Calculated properties

La₅Ir₂Ge₅ [No. 12], 193Ir Mössbauer spectroscopy; r²SCAN; Ir Mössbauer ΔEQ 5.90 mm/s; electric field gradient Vzz at Ir 37.8 ×10²¹ V/m²; ηQ(Ir) 0.27
Bi2Te3 on Sb2Te3; r2SCAN+rVV10 with HSE06 band edges (remark: unreliable, as it has next to no gap); ΔEc (Bi₂Te₃ relative to Sb₂Te₃) -0.664 eV
P6₃/mmc Al₅C₃N(0001) with a P6₃/mmc CuS(0001) overlayer; r2SCAN+rVV10 with HSE06 band edges (remark: this method failed a lab check: a barrier's change between two metals on one substrate); electron injection barrier 1.77 eV; hole injection barrier 0.53 eV
glassy Zr₃₀Ta₂₈Ca₂₇Ti₁₅; r²SCAN (remark: a learned potential made the glass; the density missed its lab check); mean coordination by solid-angle shells 12.150; mean bond length by solid-angle shells 3.267 Å
BaPtZn₃ [No. 63]; r²SCAN; electric field gradient Vzz at Pt -10.6 ×10²¹ V/m²; ηQ(Pt) 0.10
Nb₂Co₂Pd [No. 127]; r2SCAN + spin-orbit coupling; orbital moment μL of Co for spins parallel to the c axis 0.030 Bohr magnetons
I4mm Pb₂ZrTiO₆(110) [perovskite (100)]/R-3m Cs₂O(10-14) heterojunction; r2SCAN+rVV10 with HSE06 band edges (remark: this method missed its lab check); ΔEc (Pb₂ZrTiO₆ relative to Cs₂O) 0.57 eV
ZnGa4As4S [R3m]; r²SCAN; one-dimensional rms displacement of Zn atoms at 0 K 0.049 Å; one-dimensional rms displacement of Ga atoms at 0 K 0.043 Å; one-dimensional rms displacement of As atoms at 0 K 0.040 Å; one-dimensional rms displacement of S atoms at 0 K 0.051 Å
Y₃FeCo₈ [No. 166]; r2SCAN + spin-orbit coupling; orbital moment μL of Fe for spins parallel to the c axis 0.052 Bohr magnetons; Fe orbital moment for magnetization along the a axis 0.050 Bohr magnetons
chernovite (YAsO₄), Gd dopant on an Y site (Gd(Y)), in the growth that favours it most; r2SCAN with HSE06 band edges (remark: further charges may be stable); defect formation energy at mid-gap 0.06 eV
Zr₂FeZn₃ [No. 166]; r2SCAN + spin-orbit coupling; orbital moment μL of Zr for spins parallel to the c axis -0.024 Bohr magnetons; orbital moment μL of Fe for spins parallel to the c axis 0.058 Bohr magnetons; Zr orbital moment for magnetization along the a axis -0.020 Bohr magnetons; Fe orbital moment for magnetization along the a axis 0.057 Bohr magnetons
Cu2AuSi [Pmm2], 197Au Mössbauer spectrum; r²SCAN; Au Mössbauer ΔEQ -0.65 mm/s; electric field gradient Vzz at Au -5.83 ×10²¹ V/m²; ηQ(Au) 0.53
BaCrTeO₆ [No. 5]; r²SCAN; root mean square displacement (RMSD) of Te along the crystallographic a axis at 298 K 0.067 Å; rms displacement of Te along the b axis at 298 K 0.066 Å; r.m.s. amplitude of thermal vibration of Te along the c-axis at T = 298 K 0.081 Å; root mean square displacement (RMSD) of O along the crystallographic a axis at 298 K 0.094 Å; rms displacement of O along the b axis at 298 K 0.095 Å; r.m.s. amplitude of thermal vibration of O along the c-axis at T = 298 K 0.097 Å
LaAuSb2 [P4/nmm]; PBE+D3; P-wave velocity 3.53 km/s; shear wave velocity 1.87 km/s; Debye temperature 210 K
V₄Cr₃Ru₂ [No. 164]; r2SCAN + spin-orbit coupling; orbital moment μL of Ru for spins parallel to the c axis 0.024 Bohr magnetons; Ru orbital moment for magnetization along the a axis 0.024 Bohr magnetons
Mn₃PdPt₄ [No. 65]; r²SCAN; ηQ(Pd) 0.26
Fe₄Ni₁₅Ir [No. 123]; r2SCAN + spin-orbit coupling; orbital moment μL of Ir for spins parallel to the c axis 0.181 Bohr magnetons; Ir orbital moment for magnetization along [110] 0.219 Bohr magnetons
TiCoRhZn [No. 216]; r²SCAN; hull distance 34 meV per atom
rhombohedral LaAlO₃, vacancy–H complex (Va(O)–Hᵢ); HSE; metastable ε(+3/+2) − Ev 3.48 eV; metastable Ec − ε(+3/+2) 1.98 eV
eta-AuSn4 [Ccce]; r²SCAN; electric field gradient Vzz at Au 4.40 ×10²¹ V/m²; ηQ(Au) 0.23; absolute value of the nuclear quadrupole coupling constant of gold 58.2 MHz; highest nuclear quadrupole resonance frequency of gold 29.4 MHz
Al4SiC4 [P63mc]; HSE06 + spin-orbit coupling; σa/τ (undoped, 900 K) 0.00012 ×10¹⁸ per Ω m s
FeSi-type ReSi; r²SCAN; CIELAB b* (+ yellow, − blue) 0.00
P63/mmc CuS(0001) on P-4m2 InGaAs2(100) [zincblende (110)]; r2SCAN+rVV10 with HSE06 band edges (remark: this method failed a lab check: a barrier's change between two metals on one substrate); electron injection barrier 0.37 eV; hole injection barrier 0.19 eV
Mn₄CrS₈ [No. 166]; r2SCAN + spin-orbit coupling; magnetocrystalline anisotropy energy per unit volume -0.030 MJ/m³; E_MCA -0.0089 meV per magnetic atom
Li₂C₂N₈·2H₂O [No. 2], at 300 K; r2SCAN+rVV10; phonon thermal conductivity 7.8 W m⁻¹ K⁻¹; lattice contribution to thermal conductivity in the isotopically pure limit 7.8 W m⁻¹ K⁻¹; lattice thermal conductivity κL for 100 nm grains 5.6 W m⁻¹ K⁻¹; thermal diffusivity due to phonons 4.0 mm²/s; heat-capacity-weighted anharmonic phonon linewidth as a percentage of frequency 1.5
Hf3Co2Ir [P4/mmm]; r2SCAN + spin-orbit coupling; magnetocrystalline anisotropy energy per unit volume 0.48 MJ/m³; E_MCA 0.15 meV per magnetic atom; anisotropy field Ba 4.0 T; κ (magnetic hardness) 2.60; theoretical (BH)_max 18 kJ/m³
ZnZrNb₂O₈ [No. 3], vanadium dopant on a Zr site, in the growth that favours it most; r2SCAN with HSE06 band edges; E_form at the VBM (q = +1) -2.06 eV; E_form at the VBM (q = 0) 0.37 eV; E_form at the VBM (q = -1) 3.29 eV; E_form at the VBM (q = -2) 7.31 eV
ScAlTeO₆ [No. 163], Sc-on-Al antisite defect (Sc(Al)), in the growth that favours it most; r2SCAN with HSE06 band edges (remark: further charges may be stable); defect formation energy at mid-gap 0.96 eV
ErOs₂Si₂ [No. 139]; r²SCAN; electric field gradient Vzz at Os 18.0 ×10²¹ V/m²; ηQ(Os) 0.00; absolute value of the nuclear quadrupole coupling constant of osmium 374 MHz; highest nuclear quadrupole resonance frequency of osmium 187 MHz
Ca6ON2F3 [C2/m]; r²SCAN; electron DOS effective mass 1.1 m₀; effective conduction band density of states (300 K) 2.9e+19 per cm³; energy distance to the next-lowest conduction band with the same spin orientation 0.48 eV; hole effective mass 7.1 m₀; valence-band density-of-states effective mass 12 m₀; 300 K effective density of valence-band states NV 1.1e+21 per cm³
Rb₅AuO₂Se [No. 123]; r2SCAN+rVV10; electric field gradient Vzz at Au -59.3 ×10²¹ V/m²; ηQ(Au) 0.00; absolute value of the nuclear quadrupole coupling constant of gold 785 MHz; highest nuclear quadrupole resonance frequency of gold 392 MHz
MoCrCoIr [No. 47]; r²SCAN; electric field gradient Vzz at Ir 3.41 ×10²¹ V/m²; ηQ(Ir) 0.88; absolute value of the nuclear quadrupole coupling constant of iridium 67.4 MHz; highest nuclear quadrupole resonance frequency of iridium 37.8 MHz